First-principles data

[r2SCAN+rVV10 + harmonic transition-state theory on rescaled r2SCAN geometries and vibrations] orthorhombic TiSi2 (#63), carbon interstitial migration, fastest direction: [001], at 1 bar CH4 and 1 bar H2, dilute limit, compound formation neglected (remark: not checked against measurements): log10 permeability in atoms/(m·s) at 100 °C = -39.7, log10 permeability in atoms/(m·s) at 400 °C = -9.6, log10 permeability in atoms/(m·s) at 800 °C = 4.6